DFT results

* wurtzite AlN with 4.17% Li and 4.17% P on the cation sublattice, stress-free, one quasi-random Al44Li2P2N48 cell, uniform polarization reversal through the layered hexagonal structure: HSE06 on r2SCAN+rVV10 geometries calculated energy gap (at the transition state) 3.65 eV